First-principles data

Crystal; Space group; Theory; Result
orthorhombic K2Zn3SiAs4; C222; G0W0@r2SCAN; "least direct gap by G0W0 from r2SCAN 1.23 eV; excess of the least direct gap over the band gap by G0W0 from r2SCAN 0.00 eV"
cubic ordered CsIn0.5Al0.5Cl3; Fm-3m; DFT-HSE06; calculated band gap 3.51 eV